Computed values

hexagonal ReB2 by time-dependent LDA -> main peak of electron energy loss by TDDFT 27.7 eV
SrHCl [P4/nmm] by time-dependent LDA -> main peak of electron energy loss by TDDFT 28.1 eV